First-principles data

## third intermediate of the wet etch of TiO2 by aqueous H3PO4, for cleavage of the Ti-O bond of the cluster Ti(OH)3-OTi(OH)3, 1 further explicit water, etchant at 1 mol/L, a path on which the metal first binds the new group; at this point: with the bond whole and a new group other than water on the metal
B3LYP-D4/C-PCM results
Ti(central)–O(leaving) bond length: 2.151 Å

## reaction intermediate for Ti–O bond cleavage by H2PO4⁻ in the TiO2 cluster model Ti(OH)3-OTi(OH)3 in aqueous solution, 3 further explicit waters, etchant at 1 mol/L, a path on which the metal first binds the new group; at this point: with the bond whole and a new group other than water on the metal
B3LYP-D4/C-PCM results
Ti(central)–O(leaving) bond length: 1.852 Å